Computed values

When a Zn atom (bonded to 4 O; 2.81 Å from the defect) at an O vacancy holding two H (charge +2; as one H on metal and a hydroxyl; the missing O was bonded to 1 Ga and 2 Zn; nearest metals Ga at 1.8 Å, Zn at 2.5 Å, Zn at 2.8 Å, In at 3.1 Å and Ga at 3.7 Å) in amorphous InGaZnO4 of low density (4.75 g/cm³) is calculated with LAK on r2SCAN geometries (remark: such values missed their lab check; a learned potential made the glass), the quadrupole coupling C_Q of ⁶⁷Zn is 25.9 MHz.